Computed values

Crystal; Symmetry; System; Functional; Remark; Result
Mg2Cd3S2Se3; Cm, no. 8; -; HSE06; -; "theoretical widest gap near the Fermi level 2.137 eV; theoretical gap between filled and empty levels 2.137 eV"
PtAgCu5Al(11-20); R3m, no. 160; 10.4 Å slab; PBEsol; -; work function 4.9 eV
Sc3Zn4Al2(0 1 0); C2/m, no. 12; 6.5 Å slab; HSE06; -; density of states within about 0.2 eV of the Fermi level 0.434 states/eV per atom
HfNiSi3(1 0 0); Cmmm, no. 65; 7.7 Å slab; HSE06; -; work function 4.5 eV
B4CO4; -; (110)-oriented film, with a thickness of about 12 Å, orientation given in the ordered crystal's own axes; r2SCAN; -; electron affinity 2.5 eV
Zr3Fe; P4/mmm, no. 123; -; PBEsol; -; "lattice constant a 3.191 Å; lattice constant c 7.332 Å"
lithium metal; -; (0001)-oriented film, about 15 Å thick, with silver in place of the outermost lithium; HSE12; -; theoretical band gap 0.0 eV
BaSrPt2Ga2; P-3m1, no. 164; -; r2SCAN+SOC; -; density of states within about 0.2 eV of the Fermi level 0.540 states/eV per atom
rock-salt titanium carbide; Fm-3m, no. 225; Cd(Ti), site fraction 1/16; r2SCAN; -; "lattice constant a 4.357 Å; mean distance from the doped site to its 6 nearest neighbours 2.291 Å; change in volume per atom 2.022 %"
Sc4HfCu5; P4/mmm; (110) surface, 9.0 Å film; r2SCAN; -; work function 3.7 eV
VNbW2O10; P4mm, no. 99; neutral Vac(O) (next to 1 V), 28-atom cell, chemical potentials of the pure elements; TM; doubtful: it includes the strain energy of another functional's geometry; formation energy 3.5 eV
CuH3NCl; I213, no. 199; neutral V(Cu), 48-atom cell, chemical potentials of the pure elements; PBEsol; -; formation energy 1.3 eV
MAX-phase niobium gallium carbide; -; -; rev-vdW-DF2; -; density of states within about 0.2 eV of the Fermi level 0.440 states/eV per atom
SnGe3Te4; Pm; Al substituting for Ge (site 2 of 3), 1 in 12; r2SCAN; doubtful: it includes the strain energy of another functional's geometry; substitution energy -0.1 eV
BaSr5TiO8; P1, no. 1; near configuration; HSE06; -; shortest distance between the two Ba atoms 3.610 Å
Pt2Au2Mg3Ag; R-3m, no. 166; -; BEEF-vdW; doubtful: it includes the strain energy of another functional's geometry; energy of mixing from PtAuAg2 and PtAuMg2 in the R-3m structure -19.64 meV/atom